Q: What does DFT-PBEsol give for the scandium rhodium copper boride Sc₂Rh₄Cu₂B in I4/mmm?
A: The incompressibility is 191 GPa.